First-principles data

compound & space group & case & functional & remark & result \\
\hline
LaScO2S & Cmcm & - & MN15-L & - & calculated energy gap 3.12 eV \\
YbAgBi & #186 & (11-20) surface, 9.6 Å film & HSE06 & doubtful: it includes the strain energy of another functional's geometry & surface formation energy 0.67 J/m² \\
ScRu$_6$P$_4$ & #187 & neutral Ru vacancy (VRu) (11-fold site), 33-atom cell, from the pure elements & r2SCAN+SOC & - & E$_f$ 1.48 eV \\
Zn$_2$HgS$_3$ & #1 & - & r2SCAN+D3(BJ) & - & v$_t$ (polycrystal) 2.227 km s⁻¹; Debye temperature from elastic wave velocities 276.7 K \\
inverse Heusler Fe$_2$CoSi & - & (110) surface, 3.9 Å film & HSE06 & - & density of states within about 0.2 eV of the Fermi energy 0.331 states/eV per atom; degree of spin polarisation around E$_F$ -16.17 %; largest local spin magnetic moment μ$_{spin}$ 3.247 μB \\
Ag3PSe4 & Pmn21 & (100) surface, 15.7 Å film & SCAN & - & calculated energy gap 1.19 eV \\
trirutile ZnTa$_2$O$_6$ & - & Ca at the Ta position (CaTa), 1 in 8 & optB88-vdW & doubtful: the moment doesn't fit the electron count, so bands are partly filled on this k-mesh & total spin magnetic moment of the cell 2.288 μB; largest local spin magnetic moment μ$_{spin}$ 0.434 μB \\
TiSi$_2$NbC$_4$ & #156 & neutral C vacancy (VC) (next to 3 Si and 1 Ti), 32-atom cell & r2SCAN & - & average nearest-neighbor outward relaxation at the defect site -0.002 Å; largest displacement magnitude among host-lattice atoms 0.220 Å \\
TaSn2PtSe8 & Pm & - & SOGGA & - & density of states within about 0.4 eV of the Fermi energy 0.256 states/eV per atom \\
RuPdGa$_2$ & #225 & - & PBEsol & - & lowest zone-center optical phonon frequency (negative if imaginary) 161.9 cm-1 \\
TaW$_2$Mo$_2$ & #166 & (0001) surface, 4.6 Å film & HSE03 & - & density of states within about 0.2 eV of the Fermi energy 0.987 states/eV per atom \\
BaZnGa$_2$Al & #119 & neutral O at an interstitial site ($\mathrm{O_{i}}$), 25-atom cell, from the pure elements & r2SCAN & - & E$_f$ -3.23 eV \\
Bi4Si3O12 & I-43d & B substituting for Si, 1 in 6 & r2SCAN+D3(BJ)-ATM & - & energy of substitution 4.20 eV \\
ordered GeSe$_{0.5}$Te$_{0.5}$ & #8 & (010) surface, 6.1 Å film & PET-MAD-S 1.6 (machine-learned potential) & - & surface formation energy 0.42 J/m² \\
MgCu$_2$SiSe$_3$Te & #8 & - & SOGGA & - & calculated width of the largest electronic gap close to E$_F$ 0.656 eV; calculated ε(lowest unoccupied) − ε(highest occupied) 0.656 eV \\
TiFe2Al & P4/mmm & neutral O interstitial, 32-atom cell & r2SCAN & doubtful: the cells may be in different spin or electronic states, so their differences needn't come from the stated change & density of states within about 0.4 eV of the Fermi energy 0.485 states/eV per atom; degree of spin polarisation around E$_F$ -17.16 %; total spin magnetic moment of the cell 8.121 μB; largest local spin magnetic moment μ$_{spin}$ 2.152 μB \\
Ba$_2$MgAl$_7$ & #115 & Pb at the Mg position (PbMg), 1 in 4 & r2SCAN+SOC & - & energy of substitution -0.02 eV \\
Cs2PbSn2Te4 & C2/m & (010) surface, 8.8 Å film & HSE03 & - & electron affinity χ 3.39 eV \\
MnNi$_2$ & #141 & - & MEAM (force field) & - & lowest zone-center optical phonon frequency (negative if imaginary) 94.49 cm-1 \\
Pt$_5$PdTe$_{12}$ & #12 & neutral Te vacancy (VTe) (site 3 of 4), 36-atom cell, from the pure elements & HSE06+D3(BJ) & doubtful: it includes the strain energy of another functional's geometry & E$_f$ 2.48 eV \\
Sc$_6$Si$_2$C & #225 & (111) surface, 15.0 Å film & HSE12s & doubtful: it includes the strain energy of another functional's geometry & surface formation energy 1.14 J/m² \\
CaWO$_4$ & #88 & Bi at the Ca position (BiCa), 25% Bi & PBEsol & - & total spin magnetic moment of the cell 1 μB; largest local spin magnetic moment μ$_{spin}$ 0.164 μB \\
CsRb3RhO4 & Cm & - & MACE-MPA-0 (machine-learned potential) & - & volume per atom 23.3 Å^3/atom \\
YScCTe & #186 & neutral Te vacancy (VTe), 32-atom cell & AM05 & - & density of states within about 0.4 eV of the Fermi energy 0.378 states/eV per atom \\
K2Cd2STeSe & Cm, monoclinic & - & PBEsol & - & electron effective mass 0.19 m_0 \\
Al$_2$BPAs$_2$ & #156 & Cd at the Al position (CdAl) (next to 3 As and 1 P), 1 in 8 & WC & doubtful: it includes the strain energy of another functional's geometry & energy of substitution 1.50 eV \\
Ba$_2$PdPH & #11 & - & PBEsol & without LO-TO splitting & maximum zone-center phonon frequency (no LO-TO splitting) 1376 cm-1 \\
TiRhZn & #164 & (11-20) surface, 8.7 Å film & HSE06 & - & workfunction 4.17 eV \\
TaMo$_6$ & #148 & Pb at the Ta position (PbTa), 1 in 5 & optB88-vdW & - & density of states within about 0.4 eV of the Fermi energy 0.618 states/eV per atom \\
ScIn$_3$Al$_4$N$_8$ & #156 & Ge at the In position (GeIn) (site 3 of 3), 1 in 9 & PBEsol & - & energy of substitution -0.69 eV \\
Rb$_2$LiCdF$_6$ & #225 & neutral F self-interstitial ($\mathrm{F_{i}}$), 40-atom cell, from the pure elements & r2SCAN+SOC & doubtful: it includes the strain energy of another functional's geometry & E$_f$ 0.65 eV \\
BiSb$_2$GaSe$_6$ & - & neutral Sb vacancy (VSb) (5-fold site) in a sheet, 20-atom cell & r2SCAN & doubtful & electron affinity χ 5.36 eV \\